Computed values

| Compound | Method | net spin moment [μ_B/atom] |
|---|---|---|
| CsCl-type TaW | r²SCAN | 0.00 |